Computed values

Crystal & Case & Functional & Remark & EA [eV] \\
\hline
CdSeMoO$_{6}$ & atomically thin sheet & WC & - & 5.4 \\
SnSe & sheet, +1.5% biaxial strain in its plane & PBEsol & - & 3.6 \\
SnCdSSe & sheet & SCAN & doubtful & 3.5 \\
ZrSSe & atomically thin sheet, on the lattice of SnSSe & PBE & doubtful & 5.0 \\